Simulation summary

Q: What does r2SCAN with HSE06 band edges give for the GaN(0001)–MgRh interface (remark: this method failed its lab check)?
A: The n-type Schottky barrier height is 1.27 eV and the p-type Schottky barrier height is 1.88 eV.

Task: estimate the r2SCAN+rVV10 with HSE06 band edges result for Cu(111) on Na2O(111) (antifluorite structure).
Answer: n-type Schottky barrier height 2.54 eV